Computed values

Bi$_{3}$LiNa$_{2}$S$_{6}$ [C2/m, #12] was studied in r²SCAN (remark: doubtful: the cell and its end members may not have kept one structure), where its mixing enthalpy with respect to R-3m NaBiS$_{2}$ and R-3m LiBiS$_{2}$ equals 5.778 meV atom⁻¹.
Cadmium at the aluminum position (next to 1 N) in Al$_{3}$N$_{2}$P [P3m1, #156] (8.33% Cd doping) was studied in GGA-PBE, where its electronic DOS in a window of about ±0.4 eV centered on the Fermi energy equals 0.140 states/eV per atom.
Within rev-vdW-DF2, the (001) face of metallic silver (14.2 Å thin film) is found to have a work function φ of 4.59 eV. Measurements on it find a work function of 4.64 eV (fcc, single crystal, (001) face).
Neutral tellurium on the sulfur site in Ga$_{4}$STe$_{3}$ [P3m1, #156] (biaxially strained by -2% in the (0001) plane, supercell of 32 atoms, pure-element chemical potentials) was studied in PET-OMAD-S+D3(BJ) (machine-learned potential), where its formation energy equals 0.57 eV.
Within GGA-PBEsol, selenium at the sulfur position in CaPbS$_{2}$ [R-3m, #166] (1 of 14 replaced) is found to have a cell parameter a of 4.085 Å, a c lattice constant of 20.30 Å, an average distance from the dopant site to its 6 nearest neighbors of 2.956 Å and a volume change per atom of 0.837 %.
Within DFT-LDA, Ti3CN2 [P21/m] is found to have an electronic DOS in a window of about ±0.4 eV centered on the Fermi energy of 0.347 states/eV per atom.
Within GGA-PBE, the (111) face of auricupride (AuCu$_{3}$) (6.4 Å thin film) (remark: doubtful: it includes the strain energy of another functional's geometry) is found to have a γ$_{surf}$ of 1.11 J/m².
Cu$_{2}$LiSn [P6$_{3}$/mmc, #194] was studied in DFT-LDA, where its volume per atom equals 14.2 Å3/atom.